Compound  Case  Functional  Mean length of its Cl-Mo bonds to the surface before the kick [angstrom]  pre-kick Bader charge of the kicked Cl [e]  Average QTAIM charge of the Mo atoms directly bonded to it before the impulse [e]
(110) surface of molybdenum, initially bare, with 4.8 chlorine atoms added per square nanometer  recoil ejection of Cl from the surface, kick along the outward normal to the Cl atom, which has 3 Cl-Mo bonds to the surface and lies 0.01 Å below the highest atom, 0.84 nm² cell at 0 K  r²SCAN  2.56  -0.61  0.14